DFT results

Task: estimate the PBEsol on r2SCAN geometries result for an extra Ta atom in hydrogenated amorphous silicon nitride (SiN:H) with 20% H (charge 0, mean over cells' lowest sites) (remark: not checked against measurements; the glass is a bond-switching model; the glass settled further in some cells).
Answer: dissolution energy relative to bulk Ta 1.94 eV and solution energy relative to a free Ta atom -7.00 eV

Q: What does PBEsol on rescaled r2SCAN geometries give for interstitial oxygen in MoSi2 (moly disilicide) (No. 139) (lowest-energy site, O coordinated by 2 Si and 2 Mo, O from H2O with H2 as by-product) (remark: not checked against measurements)?
A: The solution energy without ZPE correction is 3.56 eV and the zero-point-corrected dissolution energy (zero-point term from r²SCAN) is 3.36 eV.

Task: estimate the PBEsol on r2SCAN geometries result for yttrium at the aluminum position in Al1 Sc1 (No. 221) (remark: not checked against measurements).
Answer: heat of solution of yttrium (references: bulk Y and bulk Al) 1.73 eV

Task: estimate the RPBE on r2SCAN geometries result for hafnium at the silicon position in Ti5Si3 (pentatitanium trisilicide) (No. 193) (remark: not checked against measurements).
Answer: heat of solution of hafnium (references: bulk Hf and bulk Si) 3.92 eV

Q: What does r²SCAN give for C bound to the Ta vacancy in TaN (tantalum mononitride) (No. 189) (the lowest of the inequivalent Ta sites, C next to 1 N, host N displaced off the lattice sites, including the vacancy's formation, C taken from CH4 with release of H2, removed Ta referred to the pure element) (remark: not checked against measurements; a site further from the vacancy may bind it more)?
A: The solution energy without ZPE correction is 7.25 eV and the ZPE-corrected solution energy is 6.71 eV.

Task: estimate the RPBE on r2SCAN geometries result for silver at the aluminum position in Al1 Os1 (No. 221) (remark: not checked against measurements).
Answer: heat of solution of silver (references: bulk Ag and bulk Al) 3.47 eV

Q: What does HSE06 on r2SCAN geometries give for an additional yttrium atom in the amorphous LaAlO3 matrix (charge state q = +3, electron chemical potential at midgap, average over the cells' most stable sites) (remark: not checked against measurements; a learned potential made the glass)?
A: The solution energy relative to a free Y atom is -8.48 eV.

Task: estimate the RPBE on r2SCAN geometries result for niobium at the silicon position in TiSi2 (titanium disilicide) (No. 63) (lowest-energy inequivalent site) (remark: not checked against measurements).
Answer: heat of solution of niobium (references: bulk Nb and bulk Si) 0.93 eV

Task: estimate the r2SCAN on r2SCAN+rVV10 geometries result for one Ne atom in amorphous LaAlO3 (at one cell's lowest site, centred 2.56 Å from the nearest atom of the undisturbed glass, closest contact Ne to O 2.64 Å) (remark: not checked against measurements; a learned potential made the glass).
Answer: dissolution energy (referenced to the free gas, negative if favorable) 0.40 eV

Q: What does HSE06 on r2SCAN geometries give for an additional iridium atom in the amorphous SrTiO3 matrix (charge state q = +2, electron chemical potential at midgap, average over the cells' most stable sites) (remark: not checked against measurements; a learned potential made the glass)?
A: The solution energy relative to a free Ir atom is -4.46 eV.

Task: estimate the RPBE on r2SCAN geometries result for palladium at the boron position in ZrB2 (zirconium boride) (No. 191) (remark: not checked against measurements; may not be converged with the cell's size).
Answer: heat of solution of palladium (references: bulk Pd and bulk B) 3.90 eV

Q: What does RPBE on rescaled r2SCAN geometries give for O bound to the Ni vacancy in NiSi (nickel monosilicide) (No. 62) (O coordinated by 3 Si, vacancy formation energy included, O referenced to O2 gas and removed Ni to elemental Ni) (remark: not checked against measurements)?
A: The solution energy without ZPE correction is 0.27 eV and the zero-point-corrected dissolution energy (zero-point term from r²SCAN) is 0.32 eV.

Q: What does optB86b-vdW on r2SCAN geometries give for Zn on V's site in V2N (P-31m) (rich limits set by the pure elements or spontaneous vacancies, ignoring other compounds) (remark: not checked against measurements)?
A: The defect formation energy of dissolved Zn, V-rich chemical potentials, bulk Zn reference is 2.68 eV and the defect formation energy of dissolved Zn, N-rich chemical potentials, bulk Zn reference is 1.04 eV.

Task: estimate the RPBE on r2SCAN geometries result for aluminum at the molybdenum position in Mo3Si (trimolybdenum silicide) (No. 223) (remark: not checked against measurements).
Answer: heat of solution of aluminum (references: bulk Al and bulk Mo) 0.90 eV

Q: What does r²SCAN give for cadmium at the niobium position in NbC (niobium(IV) carbide) (No. 225) (remark: not checked against measurements)?
A: The heat of solution of cadmium (references: bulk Cd and bulk Nb) is 5.29 eV.

Q: What does PBEsol on r2SCAN geometries give for normal-density amorphous SiO2 prepared by bond switching with a single Mo interstitial (total cell charge 0, mean over cells of the lowest-energy site) (remark: not checked against measurements; the glass is a bond-switching model)?
A: The dissolution energy relative to bulk Mo is 5.59 eV and the solution energy relative to a free Mo atom is -1.52 eV.

Q: What does r²SCAN give for palladium at the aluminum position in Al1 Mo3 (No. 223) (chemical potentials bounded by the elemental phases or spontaneous vacancy formation, competing compounds not considered) (remark: not checked against measurements)?
A: The defect formation energy of dissolved Pd, Mo-rich chemical potentials, bulk Pd reference is 0.44 eV and the defect formation energy of dissolved Pd, Al-rich chemical potentials, bulk Pd reference is 1.46 eV.

Task: estimate the optB86b-vdW on r2SCAN geometries result for interstitial palladium in N3 Nb4 (No. 139) (remark: not checked against measurements).
Answer: dissolution energy of Pd, referenced to bulk Pd 3.80 eV

Task: estimate the r²SCAN result for interstitial Ga in MoC (P-6m2) (remark: not checked against measurements).
Answer: dissolution energy of Ga, referenced to bulk Ga 6.99 eV

Q: What does PBEsol on r2SCAN geometries give for Ge on Si's site in ZrSi2 (Cmcm) (the lowest of the inequivalent sites) (remark: not checked against measurements)?
A: The heat of solution of germanium (references: bulk Ge and bulk Si) is 0.11 eV.

Task: estimate the r²SCAN result for an additional bismuth atom in the amorphous Ta50Si20N30 matrix (largest-void insertion with ionic relaxation, mean of the per-site values) (remark: not checked against measurements; a learned potential made the glass; an estimate, as the glass settled further at some sites).
Answer: dissolution energy relative to bulk Bi 2.27 eV

Task: estimate the r2SCAN+rVV10 on rescaled r2SCAN geometries result for Cl bound to the Mo vacancy in MoN (molybdenum mononitride) (No. 62) (Cl in V_Mo (5 Mo, 6 N nearby), displaced host N, solution energy with vacancy formation, Cl from HCl, H2 released, μ_Mo = elemental Mo) (remark: not checked against measurements; the defect's cell may have distorted, which slightly raises its energy).
Answer: solution energy without ZPE correction 5.65 eV and zero-point-corrected dissolution energy (zero-point term from r²SCAN) 5.67 eV

Task: estimate the optB86b-vdW on r2SCAN geometries result for sodium at the iridium position in IrO2 (iridium dioxide) (No. 136) (chemical potentials bounded by the elemental phases or spontaneous vacancy formation, competing compounds not considered) (remark: not checked against measurements).
Answer: defect formation energy of dissolved Na, Ir-rich chemical potentials, bulk Na reference -0.30 eV and defect formation energy of dissolved Na, O-rich chemical potentials, bulk Na reference -3.14 eV

Q: What does PBEsol on r2SCAN geometries give for iron at the silicon position in Pd2Si (dipalladium silicide) (No. 189) (lowest-energy inequivalent site) (remark: not checked against measurements)?
A: The heat of solution of iron (references: bulk Fe and bulk Si) is 2.55 eV.